{"compound": "rhombohedral In4Bi3Te7", "space_group": "R-3m", "system": "H at an interstitial site (H_i)", "method": "r2SCAN+rVV10", "E_bind (single H interstitial) [eV]": -0.67, "effective volume of one added hydrogen atom [Å3]": 19.3, "total magnetic moment of the cell with one extra H atom relative to the pristine cell [μB]": 0.00}
{"compound": "orthorhombic HfCuKTe2S", "space_group": "Cmcm", "method": "r2SCAN+rVV10", "shear modulus μ [GPa]": 25, "Young's modulus (Y) [GPa]": 62}